First-principles data

Within harmonic transition-state theory on optB88-vdW//rev-vdW-DF2, the reaction Sc(C2H5)Cl2* → Sc(C2H4)Cl2* + H* on Al/Sc-terminated Al3Sc(111) (remark: the same calculation in rev-vdW-DF2 missed its lab check on barriers; the barrier may be too low, as DFT didn't follow the whole path) is found to have a log10(kf/s⁻¹) at 200 °C of 5.8, a log10(kf/s⁻¹) at 300 °C of 7.1, a log10(kf/s⁻¹) at 400 °C of 8.1 and a log10(k_rev/s⁻¹) at 300 °C, per site at unit coverages of 8.4.

Within harmonic transition-state theory on RPBE//rev-vdW-DF2, the reaction MoF4* → MoF3* + F* on Mo(321) is found to have a log10(kf/s⁻¹) at 200 °C of 12.6, a log10(kf/s⁻¹) at 300 °C of 12.7, a log10(kf/s⁻¹) at 400 °C of 12.8 and a log10(k_rev/s⁻¹) at 300 °C, per site at unit coverages of 5.0.

Within harmonic transition-state theory on optB88-vdW//rev-vdW-DF2, the surface reaction CCHCCHO(ads) + O(ads) → CCHCCO(ads) + OH(ads) on Ru(101̄5) (remark: the same calculation in rev-vdW-DF2 missed its lab check on barriers; a much lower path may exist) is found to have a log10 of the forward reaction rate per site in s⁻¹ at unit coverages and 200 °C of -9.1, a log10 of the forward reaction rate per site in s⁻¹ at unit coverages and 300 °C of -5.1, a log10 of the forward reaction rate per site in s⁻¹ at unit coverages and 400 °C of -2.3 and a log10(k_rev/s⁻¹) at 300 °C, per site at unit coverages of -1.2.

the surface reaction Si₃H₈(ads) + Cl(ads) → SiH₃SiH₂SiH₂(ads) + HCl(ads) on Si-terminated C49 TiSi₂(021) (a < c < b setting) was studied in harmonic transition-state theory on r2SCAN+rVV10//rev-vdW-DF2 (remark: the same calculation in rev-vdW-DF2 missed its lab check on barriers; an adsorbate has partly split), where its log10 of the forward reaction rate per site in s⁻¹ at unit coverages and 200 °C equals -10.6, its log10 of the forward reaction rate per site in s⁻¹ at unit coverages and 300 °C equals -6.2 and its log10 of the forward reaction rate per site in s⁻¹ at unit coverages and 400 °C equals -3.1.